DFT results

Ca2Mo3O8 in P6_3mc / r2SCAN+U / bulk/shear modulus ratio 3.30 / longitudinal wave speed c_L 6.10 km s⁻¹ / shear-wave speed c_s 2.84 km s⁻¹ / average elastic wave velocity v_m 3.19 km s⁻¹ / Θ_D 397 K / minimum lattice thermal conductivity κ_min 1.1 W/(m K)
Ca2PtGe in P2_1/m / HSE06 / computed band-gap energy 0.00 eV
Y8PtAs3Te4 in R-3m / r2SCAN+rVV10 / normalized volume derivative of the magnetic moment, (V/M)(dM/dV) 2.00 / modulus of hydrostatic compression 70.9 GPa
BaSbF7 in P-1 / r²SCAN / effective mass of electrons at an angle of 14° to the crystallographic b axis 0.82 mₑ / effective mass of electrons at an angle of 23° to [1−1−1] 0.93 mₑ / effective mass of electrons at an angle of 22° to [101] 1.1 mₑ
Fe2Co5AlB2 in P4/mbm / r²SCAN / ω_p 2.76 eV / √⟨v_F²⟩ 3.13 ×10⁵ m/s / ρλ 22.3 ×10⁻¹⁶ Ω m² / lowest plasma frequency ω_p 2.51 eV / max. plasma freq. 3.20 eV / product of resistivity and electron mean free path along the most favourable axis 16.1 ×10⁻¹⁶ Ω m²
C14H14N8NiO2 in P2_1/c / r2SCAN+rVV10 / m(Ni) 1.58 μB
RbNa2PdO2 in Pnnm / r²SCAN / computed minimum direct band gap 0.38 eV
KSrPuO4 in Cm / r²SCAN / effective mass of holes in the b direction 1.8 mₑ / effective hole mass 5° away from the [10−1] direction 39 mₑ
K2RaSnTe4 in I-42m / r2SCAN+rVV10 / principal EFG component V_zz at the K site -1.72 ×10²¹ V/m² / asymmetry parameter η of the K EFG tensor 0.48 / absolute value of the nuclear quadrupole coupling constant of potassium 2.50 MHz / highest NQR transition frequency for K 1.30 MHz / principal EFG component V_zz at the Ra site -18.7 ×10²¹ V/m² / asymmetry parameter η of the Ra EFG tensor 0.00
Ac2UAs2N2 in C2/m / r²SCAN / nearest-neighbour U–N distance 1.91 angstrom / nearest-neighbour Ac–N distance 2.63 angstrom / nearest-neighbour U–As distance 2.92 angstrom
La4IrGe in C2/c / r²SCAN / principal EFG component V_zz at the Ge site 7.22 ×10²¹ V/m² / asymmetry parameter η of the Ge EFG tensor 0.41 / absolute value of the nuclear quadrupole coupling constant of germanium 34.2 MHz / highest NQR transition frequency for Ge 5.62 MHz
Y2NiGa3 in Pmm2 / r²SCAN / second-order elastic constant C44 53.6 GPa / second-order elastic constant C55 57.3 GPa / second-order elastic constant C66 61.4 GPa
C8H5NOS2 in Pna2_1 / r2SCAN+rVV10 / nearest-neighbour C–H distance 1.08 angstrom / nearest-neighbour C–O distance 1.21 angstrom / nearest-neighbour C–N distance 1.33 angstrom / NN C–C separation 1.35 angstrom / nearest-neighbour C–S distance 1.72 angstrom
ScFeAl4 in Pmma / r²SCAN / modulus of rigidity 66.8 GPa / Young modulus 163 GPa / ν 0.22 / mass density 3.59 g/cm3 / modulus of hydrostatic compression 98.0 GPa / universal anisotropy index (5G_V/G_R + K_V/K_R − 6) 0.48
K2Be(SeO4)2·2H2O in P2_1/c / r²SCAN / second-order elastic constant C11 43.4 GPa / second-order elastic constant C12 21.5 GPa / second-order elastic constant C13 8.5 GPa / second-order elastic constant C22 52.6 GPa / second-order elastic constant C23 12.0 GPa / second-order elastic constant C33 58.6 GPa
PbMg3Cl8 in R-3m / r2SCAN+rVV10 shifted to the HSE06 gap / zero-frequency electronic refractive index 1.81 / optical dielectric constant 3.28 / index of refraction at 589 nm 1.85 / birefringence in the long-wavelength limit 0.066 / Δn at 589 nm 0.072 / Abbe no. 34